Calculated properties

| Compound | Symmetry | System | Functional | Remark | Result |
|---|---|---|---|---|---|
| InGaZnO4 | P2/m | Li on Zn's site next to N on O's site, Ga and Zn ordered in rows, charge +1, spin 1/2, on the O site with 2 Ga and 2 Zn at a mean 2.03 Å, about C1 symmetry, nucleus: Ga with 3 O at 1.82 to 1.84 Å and 1 N at 1.90 Å, 1.9 Å from the atom with the most spin | hybrid DFT (HSE06) | this charge is never the stable one | ⁶⁹Ga quadrupole coupling constant 12.9 MHz; EFG asymmetry parameter η 0.68; integrated spin magnetization in the atom's Voronoi volume 0.001 electrons; s-orbital spin population in the atom's PAW sphere -0.003 electrons; atomic p spin population ρ_p (PAW sphere) -0.003 electrons; integrated d spin density inside the atomic PAW sphere 0.005 electrons |
| hexagonal gallium(III) nitride | - | N-on-Ga antisite defect, charge -1, spin 1/2, about Cs symmetry, nucleus: Ga with 4 N at 1.85 to 1.97 Å, 3.65 Å from the atom with the most spin, mean of 2 alike | PBEsol on HSE06 geometries | - | ⁶⁹Ga quadrupole coupling constant -26.9 MHz; integrated spin magnetization in the atom's Voronoi volume 0.001 electrons |
| β-gallia | - | C interstitial, charge +3, spin 1/2, about Cs symmetry, nucleus: Ga with 6 O at 1.91 to 2.11 Å, 4.84 Å from the atom with the most spin, mean of 2 alike | DD-PBE0 on HSE06 geometries | this charge is never the stable one | ⁶⁹Ga quadrupole coupling constant 12.5 MHz; integrated spin magnetization in the atom's Voronoi volume 0.002 electrons |